DFT results

Formula, Space group, System, Method, Remark, Smallest-magnitude principal value of the ⁶⁹Ga hyperfine tensor [MHz], ⁶⁹Ga principal hyperfine coupling constant (second largest in magnitude) [MHz], ⁶⁹Ga principal hyperfine coupling constant (largest in magnitude) [MHz]
wurtzite GaN, -, "Cd–Sn defect pair (Cd_Ga–Sn_Ga), charge +1, spin 1/2, about Cs symmetry, nucleus: Ga with 4 N at 1.92 to 1.98 Å, 5.2 Å from the atom with the most spin, mean of 2 alike", HSE, the isotropic part lacks core polarization, -9.11, -16.5, -16.6
β-Ga₂O₃, C2/m, "Ca–F defect pair (Ca_Ga–F_O), charge +1, spin 1/2, on the O site with 3 Ga at a mean 1.91 Å and the Ga site with 6 O at a mean 2.00 Å, about C1 symmetry, nucleus: Ga with 6 O at 1.94 to 2.08 Å, 4.4 Å from the atom with the most spin", HSE, the isotropic part lacks core polarization, -8.19, -10.4, -10.7